Computed values

With r2SCAN+rVV10 on rescaled r2SCAN geometries, we obtain for phosphorus trapped by the molybdenum vacancy in trimolybdenum silicide (Mo₃Si) (Pm3̄n, cubic) (remark: not checked against measurements) a log10 of the vacancy concentration per host atom required to trap 50% of the P at 100 °C of -88.1, a log10 of the vacancy concentration per host atom required to trap 50% of the P at 400 °C of -49.0 and a log10 of the vacancy concentration per host atom required to trap 50% of the P at 800 °C of -30.9.
With r2SCAN ΔSCF, we obtain for the metal atom (of those within 4 Å) whose 1s level changes most at interstitial H (charge +1) in amorphous mixed oxide of indium, gallium and zinc in the atomic proportions 2:1:3 (remark: not checked against measurements; a learned potential made the glass; without the cell's charged background, about 0.2 eV higher per unit of positive charge; some sites include a lasting rearrangement of the glass) an avg. ΔBE(Ga 2p) (4 Ga sites, vs. mean Ga BE of the defect-free film) of 0.14 eV, a lowest Ga 2p binding energy shift among 4 Ga sites with respect to the Ga average in the defect-free film of -0.16 eV, a Ga 2p binding energy minus its mean over Ga atoms in the defect-free film, highest of 4 sites where the atom in question is Ga of 0.34 eV, an avg. ΔBE(In 3d) (12 In sites, vs. mean In BE of the defect-free film) of 0.21 eV, a lowest In 3d binding energy shift among 12 In sites with respect to the In average in the defect-free film of -0.49 eV and an In 3d binding energy minus its mean over In atoms in the defect-free film, highest of 12 sites where the atom in question is In of 0.66 eV.
With r2SCAN ΔSCF on r2SCAN+rVV10 geometries, we obtain for an N atom (bonded to O and Co, and to 2 Ru of the surface) of intact adsorbed Co(CO)3(NO) on adsorbate-free Ru(0001) (coverage 0.99 per nm²) (remark: not checked against measurements; partly dissociated, with a bond stretched by over 18%) a N 1s BE shift (adsorbate-free surface WF added, ref. N bound to O and Co in Co(CO)₃(NO) gas) of -4.60 eV, an initial-state part of the N 1s shift (relative to N bonded to O and Co in gaseous Co(CO)3(NO), after adding the adsorbate-free surface's work function) of -1.38 eV and a final-state (screening) part of the N 1s shift (relative to N bonded to O and Co in gaseous Co(CO)3(NO), after adding the adsorbate-free surface's work function) of -3.22 eV.
Calculations on polar orthorhombic (Pca21) ZrO₂ with Ce on 12.5% of the cation sites ((111) film at +2% biaxial strain, one quasi-random Zr28Ce4O64 cell, uniform polarization reversal through the tetragonal structure) with DFT (LDA) (remark: the same calculation in r2SCAN+rVV10 missed its lab check; probably an upper bound; real films switch at far lower fields) yield an E_c,int from the path's maximum slope, forward direction of 4.3 MV/cm and an intrinsic coercive field from max. dE/dP along the path, backward switching of 4.9 MV/cm.
Calculations on H elimination from adsorbed SiH₂I₂ to adsorbed SiHI₂ on Si-terminated PtSi(011) (lattice axes b < a < c) carrying 17.7 Pt/nm² (1.58 nm² cell) with RPBE//rev-vdW-DF2 (remark: the saddle is mainly another motion than the bond's breaking) yield an E_a,app (from the gas-phase reactant) of 0.03 eV and a change in transition-state energy from the clean surface, with both energies relative to the gas of -0.73 eV.
With r2SCAN on r2SCAN+rVV10 geometries, we obtain for one H2O molecule in amorphous Na2Si2O5 (remark: not checked against measurements; a learned potential made the glass; for the intact gas, which may also react with the glass) a ΔE_sol (free gas → lowest-energy site, negative if exothermic, median over 5 cells) of -1.14 eV.
With rev-vdW-DF2//r2SCAN+rVV10, we obtain for the etch step *Al + *OH + HF(g) → *Al-F + H2O(g) (HF turning OH into H2O; once the site has reacted with 1 HF) on pristine α-Al₂O₃(11̄02) (1.22 nm² cell) (remark: not checked against measurements; a better way to the gas may need less; a lower path may exist) an overall activation energy (maximum energy rise from any state to any later state, desorption included) of 2.97 eV.
Calculations on a Zn atom (bonded to 4 O; 2.50 Å from the defect) at an O vacancy (charge +2; the missing O was bonded to 1 In and 3 Zn; nearest metals Zn at 2.2 Å, In at 2.3 Å, Zn at 2.3 Å, Zn at 2.5 Å and Zn at 3.3 Å) in amorphous In-Zn-O with In:Zn = 1:5 with LAK on r2SCAN geometries (remark: such values missed their lab check; a learned potential made the glass; the sign means little, as η is near 1) yield a C_Q(⁶⁷Zn) of 16.3 MHz.
Calculations on P-4m2 Si₃Ge with 3.8×10²⁰ As atoms/cm³ occupying 1.04% of the Si positions (ordered alloy, periodic array of neutral dopants, site beside 2 Si and 2 Ge, at the undoped r2SCAN lattice, site symmetry mm2, no spin-orbit coupling) with LAK on r2SCAN geometries (remark: not checked against measurements; another form is close in energy, and other methods may prefer it; the sampled k-points may miss some valleys) yield a height of the Fermi level above the conduction band bottom of 0.254 eV.
Calculations on scandium trialuminide (Al₃Sc) (Pm3̄m, cubic) (L12 structure, in compression along [111], other stresses relaxed) with DFT (r2SCAN) yield an initial modulus of elasticity of 200 GPa.
With r2SCAN with a full core hole, we obtain for an O atom (of a hydroxyl; neighbours In at 2.15 Å (which has 6 O), In at 2.19 Å (5 O), Zn at 2.42 Å (5 O); H at 0.985 Å; 0.98 Å from the defect) at interstitial H (charge +1; as a hydroxyl; nearest metals In at 2.4 Å, In at 2.6 Å, Ga at 2.6 Å, Ga at 2.6 Å and Zn at 2.7 Å) in amorphous In-Ga-Zn oxide (In:Ga:Zn = 3:2:1) (1 eV broadening, energy scale calibrated to ZnO's measured peak) (remark: such values missed their lab check; a learned potential made the glass) an O K-edge XANES onset energy at σ = 0.25 Mb of 533.36 eV, an intensity-weighted mean energy of the O K-edge absorption (528–548 eV) of 539.07 eV, a location of the 1st of 3 maxima in the O K-edge absorption cross-section of 535.1 eV, an E_peak (O K-edge XAS, 2nd of 3 peaks) of 538.1 eV and an O K-edge XANES peak position (peak 3 of 3) of 539.7 eV.
With HISS, we obtain for Pt(Si) in 3C-carborundum (F4̄3m, cubic) (net spin 1 μB at charge +1 and 2 μB at charge 0) (remark: the spin is unsure) a mass-weighted displacement ΔQ between charge states +1 and 0 of 0.76 amu^½ Å and a max. atomic displacement, +1/0 of 0.06 angstrom.
Calculations on the (Hᵢ + Si(Hf)) complex in m-hafnium dioxide (net spin 0 μB at charge +1 and 1 μB at charge 0) with HSE06 + one-dimensional multiphonon theory (remark: one charge is never the lowest (negative U); one vibration describes it poorly; the host also self-traps holes; such values missed their lab check badly, and real capture can be far faster) yield a direct MPE hole capture cross section at 300 K (initial charge 0) of 9.8e-23 cm², a direct MPE hole capture cross section at 150 K (initial charge 0) of 1.7e-23 cm², a direct MPE hole capture cross section at 450 K (initial charge 0) of 6.9e-22 cm², a nonradiative hole capture coefficient at 300 K, direct multiphonon emission, for a centre initially in charge state 0 of 6.4e-16 cm³/s and an activation energy of the hole capture cross section near 300 K for charge state 0 of 0.10 eV.
Calculations on the reaction NiCp2(g) + 5 H2(g) → Ni(s) + 5 C2H4(g) with ωB97M(2) with measured sublimation enthalpies (remark: the same calculation in ωB97M-V missed its lab check) yield a ΔH(298 K) of reaction of 0.11 eV.
With HSE06 ΔSCF on r2SCAN geometries, we obtain for the (S(Ge) + B(Ge)) complex in alpha-germanium (at the measured lattice, charge +1, atom: Ge with 1 S at 2.43 Å and 3 Ge at 2.45 to 2.47 Å, 2.4 Å from the defect) (remark: such values missed their lab check; one k-point can split like atoms by about 0.3 eV) a Ge 2p core-electron binding energy shift (ΔCEBE) relative to the pristine lattice of 0.86 eV.
With DFT (r2SCAN), we obtain for Ge on Si's site with added H near the interface of nitrided SiO2 on the polar faces of 4H-SiC (3.2 Å into the 4H-SiC from interface 1, the Si face, (0001), of 4H-SiC against nitrided SiO2) (remark: one site in one model; not checked against measurements) a H binding energy at fixed charge state q = 0 (free-atom reference, positive = bound) of 0.10 eV, a H binding energy E_b (vs. free atom, positive = bound, E_F at the 4H-SiC VBM) of 1.83 eV, a H removal energy referenced to the free atom at E_F = (E_c + E_v)/2 of 4H-SiC (positive if bound) of 0.53 eV and a H binding energy E_b (free-atom reference, positive if bound, E_F at the 4H-SiC CBM) of 1.13 eV.
With DFT-PBEsol, we obtain for the band of the rock of CH3 bonded to N (the 4th highest in wavenumber of 4 such; 5 modes per cell) at the reacting site after the step N-H* + Hf(NMe2)4 → N-Hf(NMe2)3* + HNMe2 on amorphous Si₃N₄ with surface NH₂ (4.3 nm⁻²) and NH (4.3 nm⁻²) (1.2 nm² cell) (remark: not checked against measurements; one small patch, and a learned potential made the glass; the product may have lower forms) an IR intensity per cell with the field normal to the surface of 20 km/mol.
With G0W0@ωB97X-D3(BJ)//ωB97X-D3(BJ), we obtain for gaseous AsH2(hmds) (name: (bis(trimethylsilyl)amino)arsine) (remark: not checked against measurements) a binding energy of the occupied level numbered 15 from the HOMO, degenerate sets counted once of 21.9 eV, a binding energy of the occupied level numbered 16 from the HOMO, degenerate sets counted once of 22.8 eV and a binding energy of the occupied level numbered 17 from the HOMO, degenerate sets counted once of 25.5 eV.
Calculations on Re(Ga) in gallium aluminum phosphide (GaAl₃P₄) (P4̄3m, cubic) (an ordered alloy, with the pure elements as reservoirs) with rev-vdW-DF2 with HSE06 band edges (remark: not checked against measurements) yield a formation energy with the Fermi level at midgap of 3.17 eV and a thermodynamically stable charge state at E_F = E_VBM + E_g/2 of 0.00 e.
With PBE0-D3(BJ)//ωB97X-D3(BJ), we obtain for the gas-phase ligand exchange Si(OCH3)4 + AlCl3 → SiCl(OCH3)3 + Al(CH3O)Cl2 (remark: not checked against measurements) a reaction enthalpy ΔH_r (298 K) of 23.8 kJ/mol.
With optB88-vdW//rev-vdW-DF2, we obtain for the reaction SiH3CH3* → SiH2CH3* + H* on Si-terminated IrSi(011) (axes b < a < c) precovered with 8.9 CH3 per nm² (1.57 nm² cell) (remark: the same calculation in rev-vdW-DF2 missed its lab check on clean surfaces' barriers; the layer has a lower arrangement that the search missed; counts from the reactant's rearranged layer; the top may be too high, as its layer is in a higher form than the reactant's) an activation energy of the reverse reaction from the separately adsorbed products of 2.84 eV and an E_a,app (from the gas-phase reactant) of 1.92 eV.
Calculations on the (P(Si) + B(Si)) complex in hafnium orthosilicate (HfSiO₄) (I4₁/amd, tetragonal) (charge 0, Cs symmetry, local vibrational mode: the 3rd highest of 6, in a phonon gap) with DFT (r2SCAN) (remark: its lab check passed, but had no case like this) yield an isotopic shift Δν in the harmonic approximation (¹⁰B relative to ¹¹B at the B atom of the defect) of 30.0 cm^-1.
With r2SCAN-D4//ωB97X-D3(BJ), we obtain for the gas-phase reaction SiHI₂OCH₃ + CH₃OH → SiI₂(OCH₃)₂ + H₂ a reaction enthalpy ΔH_r (298 K) of -110.2 kJ/mol.
Calculations on a Sn atom (in C2H8NOSn; bonded to O and N, and to 3 O of the surface) of the adsorbed product of the step (O)2Sn(NMe2)2* + H2O → (O)2Sn(NMe2)(OH)* + HNMe2 (earlier: Sn(NMe2)4 binds at O-H and loses NMe2 as HNMe2, then the grafted group loses NMe2 as HNMe2 to another O-H) on hydroxylated SnO₂(110) surface of rutile carrying 4.7 terminal plus 4.7 bridging OH per nm² (coverage 0.78 per nm²) with HSE06 ΔSCF on r2SCAN+rVV10 geometries (remark: its lab check passed, but had no case like this; one NMe2 had taken a further hydrogen beforehand, which the equation doesn't show; the product may have lower forms) yield a Sn 3d5/2 binding energy shift relative to the substrate peak of 0.43 eV.
Calculations on Ta on Al's site in zinc-blende AlP (F-43m) (charge +2) with hybrid DFT (HSE06) (remark: from a small supercell, whose images affect the defect strongly) yield a separation between the tantalum atom and each of its 4 nearest phosphorus atoms of 2.39 angstrom and a longitudinal force constant Φ_L(Ta–P) for the 4 P atoms nearest to Ta of 11.3 eV/Å².
Calculations on lithium metatantalate (LiTaO₃) (R3c, rhombohedral) (LiNbO3-type structure, in biaxial tension in (11-20), equal strains in the plane, free along its normal) with DFT (r2SCAN) yield a length of the most stretched Li–O bond at 0% biaxial strain of 2.034 angstrom, a length of the most stretched Li–O bond at 0.8% biaxial strain of 2.058 angstrom, a length of the most stretched Li–O bond at 2% biaxial strain of 2.098 angstrom, a length of the most stretched Li–O bond at 4% biaxial strain of 2.171 angstrom and a length of the most stretched Li–O bond at 6% biaxial strain of 2.343 angstrom.
Calculations on the transition state for conversion of Pt(CH₂CHCH₂)₂ and CH₃SH into Pt(CH₂CHCH₂)(CH₃S) and CH₃CHCH₂ by homogeneous vapor-phase protonolysis (singlet path) with ωB97X-D3(BJ) yield a distance between the H and C atoms of the bond being made of 1.43 angstrom and a Mayer bond order of the forming H-C bond of 0.44.
Calculations on an O atom (bonded to O, and to As of the surface) of intact adsorbed O3 on bare GaAs(110) (coverage 0.74 per nm²) with HSE06 ΔSCF on r2SCAN+rVV10 geometries (remark: not checked against measurements; at best metastable, as a reacted form is lower; a bond of the surface opens; less sure, as electrons probably drifted into a level that the hole pulls down) yield a ΔBE(O 1s) vs. O bonded to O in O₃(g) of -4.62 eV.
Calculations on a free-standing (101) film of 8 cation layers cut from polar orthorhombic (Pca21) ZrO2 (polar axis c, with 5 H2O taken up on each face per 37 Å² cell) with one-shot HSE06 on r2SCAN+rVV10 orbitals and geometries (remark: not checked against measurements; the bare film is only metastable; it may have no barrier to the lower form; some molecules are loosely bound and turn easily; sensitive to the arrangement of H; only metastable) yield an ionization potential change ΔI compared with the bare slab (bulk valence band top to vacuum level, both faces averaged) of -0.19 eV.
Calculations on the recoil ejection of W from the surface of initially clean W(110) with 7.1 H atoms added per nm² (kick along the outward normal to the W atom, which has 10 W-W and 3 W-H bonds to the surface and lies 1.07 Å below the highest atom, 0.85 nm² cell at 0 K, one trajectory after a recoil of 11.34 eV) with r2SCAN molecular dynamics yield a W rise (t = 16.19 fs) of 0.54 angstrom, a W rise (t = 31.59 fs) of 1.02 angstrom, a W rise (t = 49.19 fs) of 1.51 angstrom, a W rise (t = 71.19 fs) of 2.04 angstrom, a W rise (t = 95.39 fs) of 2.51 angstrom and a W rise (t = 127.33 fs) of 3.02 angstrom.
Calculations on an O atom (bonded to 2 Ga and 2 Zn; to 2 Ga and 1 Zn without the defect; 3.73 Å from the defect) at an O vacancy (charge +2; the missing O was bonded to 1 Ga and 3 Zn; nearest metals Ga at 2.1 Å, Zn at 2.7 Å, Zn at 2.8 Å, Zn at 2.9 Å and Ga at 3.2 Å) in amorphous Ga-Zn-O with Ga:Zn = 1:1 with LAK on r2SCAN geometries (remark: such values missed their lab check; a learned potential made the glass; includes a lasting rearrangement of the glass) yield a ¹⁷O quadrupolar coupling constant C_Q of -2.59 MHz.
With r2SCAN+rVV10, we obtain for the reaction OH* + tBuOH → OtBu* + H2O (surface group's replacement) on hydroxylated wurtzite ZnO(0001), with 5.6 bridging OH per nm² (1.08 nm² cell) (remark: not checked against measurements; the polar slab has an unscreened field; the product isn't quite the equation's) an energy change on going from the separated reactants to the separated products of 0.03 eV, a ΔE_rxn from the separated reactants to the adsorbed products, prior to desorption of -1.35 eV and an E_des of the gaseous product of 1.38 eV.